Calculated properties

Crystal, Symmetry, System, measured, Theory, Remark, Result
F⁻-mediated hydrolysis of the Ge–Si linkage in the SiGe model compound GeH2(SiH3)-SiH3 under aqueous conditions, -, "1 M etchant, +3 explicit H2O, direct reaction, no adduct formed", -, LC-ωPBE-D3(BJ)/SMD//B3LYP-D4, "this method missed its lab check; the change with temperature is unreliable; rough, as its top isn't a saddle; ωB97M-V's barriers for Ge and SiGe are far above those from measured etch rates", "log10 of the Eyring rate per bond in s⁻¹ (80 °C, 1 mol/L of etchant) -16.3"
clean TiN(100), -, "C atom (bonded to H, 2 C and Ru, and to Ti of the surface) of intact adsorbed (benzene)(1,3-cyclohexadiene)ruthenium, adsorbed at an areal density of 0.86/nm²", -, PBEsol ΔSCF on r²SCAN+rVV10 geometries, "its lab check passed, but had no case like this; partly dissociated, with a bond stretched by over 18%", "core-level C 1s binding energy (from the Fermi level, calibrated to one measured line) 285.03 eV"
gaseous B(NHMe)3, -, name: tris(methylamino)borane, -, ωB97X-D3(BJ), -, B-N distance (center to ligand) 1.432 Å; N-B-N angle 120 degrees
otherwise H-terminated Si(110), -, "reaction GeH4(g) → GeH3* + H* (dissociative adsorption; GeH3 goes to the Si atom and H to the Ge atom) at two bonded surface atoms (bare Si and bare Ge), in-plane supercell area 1.25 nm²", -, RPBE//r²SCAN+rVV10, r2SCAN+rVV10 missed its lab check on barriers; a lower path may exist; one fragment hasn't reached its own site, activation barrier (from the adsorbed state) 0.66 eV; transition-state energy (relative to the separated reactants) 0.81 eV; overall barrier (largest rise from any state to a later one) 0.81 eV
Au2 Nb1, P6/mmm, r2SCAN-relaxed structure, -, PBEsol + Boltzmann transport with a constant relaxation time, the same calculation in r2SCAN missed its lab check on Hall coefficients for a constant mean free path; the lattice has imaginary phonons at 295 K in one or more functionals; a component's sign depends on the scattering that is assumed; so anisotropic that a polycrystal's value can lie far from the mean, ordinary weak-field Hall coefficient at 295 K (negative if electron-like) (field along a) 0.374 ×10⁻¹⁰ m³/C; ordinary weak-field Hall coefficient at 295 K (negative if electron-like) (field along c) 16.3 ×10⁻¹⁰ m³/C; ordinary weak-field Hall coefficient at 295 K (negative if electron-like) (averaged over directions) 5.69 ×10⁻¹⁰ m³/C
wurtzite CdS, P63mc, As on S's site, "CdS (P63mc): defect level above the valence band 750 meV (for As, acceptor)", DD-RSH-CAM, this method missed its lab check, transition level above valence band (+3/+1) 0.85 eV; transition level below conduction band (+3/+1) 1.96 eV; transition level above valence band (+1/0) 0.91 eV; transition level below conduction band (+1/0) 1.90 eV; transition level above valence band (0/-1) 1.39 eV; transition level below conduction band (0/-1) 1.42 eV
rock-salt-structured MgO with Mg-site Be substitution (1 in 16 f.u.), -, "monoclinic Cm film, (001) epitaxy, isotropic in-plane strain +2%, pseudocubic b ≥ a", -, DFT-LDA, not checked against measurements, lattice constant a 4.229 Å; lattice constant b 4.229 Å; lattice constant c 4.098 Å; volume per formula unit 18.33 Å³; largest deviation of a cell angle from 90° 0.2 degrees
dissociation step *Pt(CH3)(CO) → *Pt(CH3) + *CO on the (111) facet of Pt, -, -, -, harmonic transition-state theory on r²SCAN+rVV10//rev-vdW-DF2, the same calculation in rev-vdW-DF2 missed its lab check on barriers, "log10 of the forward rate constant in s⁻¹ (200 °C) 9.6; log10 of the forward rate constant in s⁻¹ (300 °C) 10.2; log10 of the forward rate constant in s⁻¹ (400 °C) 10.6; log10 of the backward rate constant in s⁻¹ (300 °C, per site at unit coverages) 9.7"
"SiHMe3 adsorbed on Ge(100)-(2×1), with one Cl on each dimer atom", -, "adsorbed as the whole molecule, 0.78 per square nanometre", -, rev-vdW-DF2//r²SCAN+rVV10, not checked against measurements, adsorption energy (negative if bound) -0.24 eV
bixbyite In2O3, Ia-3, "vacancy of In next to interstitial H, charge -2, on the In site with 6 O at 2.13 to 2.23 Å, atom: O with 1 H at 0.99 Å and 3 In at 2.21 to 2.32 Å, 1.0 Å from the defect", -, HSE06 ΔSCF on r²SCAN geometries, such values missed their lab check, core-level O 1s binding-energy shift (relative to the perfect crystal) 0.78 eV
In1 P1, F-43m, "C_P at the (111) CTB, polar rotation twin boundary, defect charge -1, with respect to the same defect in the bulk on the lower-energy side", -, HSE06 on r²SCAN geometries (VASP), not checked against measurements; uncertain by about 0.005 eV from the potential step across the fault, "site energy (1.3 Å from the fault's middle towards the cation face, in hexagonal stacking) 0.021 eV; site energy (2.1 Å from the fault's middle towards the anion face, in cubic stacking) 0.009 eV"
Cl on the Mo site at the coincidence interface between tetragonal MoSi2(110) and Ti-terminated TiN(111), -, "substituting for Mo 0.4 Å from the interface plane, one solute atom per 0.71 nm², matched at 4:9 surface cells, rotated by 0.1°, TiN strained by 0.9% and 0.6%", -, r2SCAN meta-GGA, "not checked against measurements; an idealized interface, with no sites tried inside the TiN; the solute relaxes over 1 Å off that site", segregation energy from a substitutional site in bulk MoSi2 (negative if bound) -1.96 eV
gas-phase dissociation In(allyl)Me2⁻ (rearranged) → In(allyl)Me⁻ + CH3, -, -, -, ωB97M-V//ωB97X-D3(BJ), not checked against measurements; a structure keeps a stray imaginary mode, dissociation energy at 0 K 1.55 eV
reaction MoO(Cp)* → MoO* + (Cp)* on Mo(321), -, -, -, rev-vdW-DF2, this method puts whole depositions too far uphill, reaction energy (each species adsorbed separately) -0.37 eV
Br-atom loss on electron ionization of gaseous IrO2Br2 (products: IrO2Br⁺ + Br + 2 e⁻), -, -, -, B2GP-PLYP-D3(BJ)//ωB97X-D3(BJ), not checked against measurements; spin-contaminated, thermochemical threshold energy at 0 K 10.61 eV
reaction TiI4(g) + SiHCl3(g) → Ti(SiCl3)I3(g) + HI(g), -, -, -, transition-state theory with Eckart tunneling on ωB97M-V//ωB97X-D3(BJ), not checked against measurements, "log10 of the rate constant in cm³ molecule⁻¹ s⁻¹ (100 °C, high-pressure limit) -41.1; log10 of the rate constant in cm³ molecule⁻¹ s⁻¹ (200 °C, high-pressure limit) -35.4; log10 of the rate constant in cm³ molecule⁻¹ s⁻¹ (300 °C, high-pressure limit) -31.7; log10 of the rate constant in cm³ molecule⁻¹ s⁻¹ (400 °C, high-pressure limit) -29.0"
bare monoclinic ZrO2(-111), -, "C atom (bonded to 3 H and N; C-N 1.45 Å; one of 7 alike) of intact adsorbed Hf(NMe2)4, coverage 0.75 per nm²", -, PBEsol ΔSCF on r²SCAN+rVV10 geometries, "its lab check passed, but had no case like this", "core-level C 1s binding energy (from the vacuum level of the adsorbate-free surface, calibrated to one measured line) 290.37 eV"
O interstitial in low-density amorphous InGaZnO4 (4.75 g/cm³), -, "charge -2, as an oxide ion, with O bonded to Ga at 1.84 Å, Ga at 1.86 Å, Zn at 2.03 Å", -, r2SCAN meta-GGA, a learned potential made the glass, "highest harmonic wavenumber of the defect's atoms, with the host held 670 cm-1; Bader charge of that O -1.32 e"
the reaction SiCl2I* → SiCl2* + I* on Si-terminated ZrSi2(021) (axes c < a < b), -, -, -, harmonic transition-state theory on r²SCAN+rVV10//rev-vdW-DF2, the same calculation in rev-vdW-DF2 missed its lab check on barriers, "log10 of the forward rate constant in s⁻¹ (200 °C) 10.9; log10 of the forward rate constant in s⁻¹ (300 °C) 11.2; log10 of the forward rate constant in s⁻¹ (400 °C) 11.4; log10 of the backward rate constant in s⁻¹ (300 °C, per site at unit coverages) 2.3"
"(2×1)-reconstructed Si(100) surface with one Si–NH2 and one Si–H per dimer, all Si–NH2 on the same side of the row", -, "surface N atom (bonded to 3 H and Si; donating an H bond to Cl, donating an H bond to N; 0.1 Å below the adsorbate-free surface's top heavy atom) beside reacted Cl2 (split into Cl (on Si) and Cl (with no bond to the surface)), adsorbed at an areal density of 0.85/nm²", -, HSE06 ΔSCF on r²SCAN+rVV10 geometries, other products may be lower, "core-level N 1s binding energy (from the vacuum level of the adsorbate-free surface, calibrated to one measured line) 404.60 eV"
diamond (C), -, "pair made of the vacancy and substitutional N, charge -2, spin 1/2, about Cs symmetry, nucleus: C with 4 C at 1.54 to 1.56 Å, 2.46 Å from the atom with the most spin, mean of 2 alike", -, DD-PBE0 on HSE06 geometries, -, isotropic ¹³C hyperfine coupling a 25.5 MHz; axial ¹³C hyperfine coupling b (A∥ = a + 2b) 3.02 MHz; net spin on the atom (in its Voronoi cell) 0.025 electrons
amorphous In-Ga-Zn-O (In:Ga:Zn = 1:3:6), -, "O atom (bonded to 1 Ga and 3 Zn; 3.69 Å from the defect) at an O vacancy holding one H (charge +1; as H on metal; the missing O was bonded to 1 Ga and 2 Zn; nearest metals Ga at 1.8 Å, Zn at 1.9 Å, Zn at 2.3 Å, Zn at 2.6 Å and Ga at 3.3 Å)", -, HSE06 on r²SCAN geometries, "such values missed their lab check; a learned potential made the glass; the sign means little, as η is near 1", quadrupole coupling C_Q of ¹⁷O 2.02 MHz
nucleophilic cleavage by F⁻ of the Si–N bond in the Si(OH)3-NH2 cluster model of Si3N4 in aqueous media, -, "no further explicit waters, etchant at 1 mol/L, associative path", -, B3LYP-D4/C-PCM, "this method missed its lab check; with so few waters the separated reactants lie too high, so the etchant seems too reactive; ωB97M-V's Si-N barriers are far below those from measured etch rates", Gibbs energy rise at 25 °C (between the two points that set ωB97M-V's barrier) 59.9 kJ/mol
the reaction SiIN(C(CH3)(NCH3))(CH3)* → Me-amd* + SiI* on Ni-terminated δ-Ni2Si(100) (axes b < a < c), -, "Me-amd: N,N'-dimethylacetamidinate", -, harmonic transition-state theory on optB88-vdW//rev-vdW-DF2, the same calculation in rev-vdW-DF2 missed its lab check on barriers; a bond is so stretched that an adsorbate may be little more than its pieces, "log10 of the backward rate constant in s⁻¹ (300 °C, per site at unit coverages) 7.8"